First-principles data

Sr1 Te2 Zn1 (Pmn21) by r²SCAN -> mean atomic volume 33.1 Å³ per atom
Mo1 N5 Ta2 (P-1) by r²SCAN -> mean atomic volume 12.6 Å³ per atom
FeSi (P21/c) by r²SCAN -> mean atomic volume 10.8 Å³ per atom
Fe2(P2O7)Cl2 (P-3) by r²SCAN -> mean atomic volume 22.2 Å³ per atom